DFT results

Q: What does PBEsol give for Hf2ZrTiO8 (P1)?
A: The calculated band gap Eg is 2.88 eV.

Q: What does HSE06@PBE give for a (100)-oriented LiRbS surface (P4/nmm, tetragonal) (6.5 Å slab)?
A: The calculated lowest direct bandgap is 3.029 eV.

Task: estimate the PBE result for Pb₃S₂Se (Imm2, orthorhombic).
Answer: mh* (harmonic average over directions) 0.154 m0

Task: estimate the PBE result for a (112̄0)-oriented delta′-niobium(III) nitride surface (P6₃/mmc, hexagonal) (4.4 Å slab) (remark: doubtful: it includes the strain energy of another functional's geometry).
Answer: surface formation energy 2.64 J m-2